HSE06 gives Al in place of Si at the interface of Er3Si5(11-21) on Si(001) (1.69×10¹⁴ per cm²) (remark: another sort of site lies lower; an idealized interface; the same calculation in r2SCAN failed its lab check) an electron SBH of 0.70 eV and a barrier height for hole injection from the contact of 0.45 eV.